Simulation summary

crystal & case & method & remark & segregation energy from the energetically most favorable site in bulk copper (negative if exothermic) [eV] \\
\hline
B grain-boundary diffusion in fcc Cu along the Σ5 (210)[001] symmetric tilt boundary & - & DFT-PBEsol & the same calculation in r2SCAN missed its lab check & -1.68 \\
Mg diffusion along the coincidence interface of Cu(111) with two sheets of graphene & matched at 12:13 surface cells, rotated by 16.1°, graphene strained by -1.5% and -1.5% & RPBE+D4 & the same calculation in r2SCAN missed its lab check; an idealized interface; its electronic state is unsure; its dispersion energy is unsure & -1.08 \\